monoclinic K$_2$AgSbBr$_6$ (space group P2$_1$/c) by r2SCAN+rVV10 => enthalpy of formation -1.2 eV/atom
BaFeCd2H8 (space group P-3m1) by r²SCAN => enthalpy of formation -0.2 eV/atom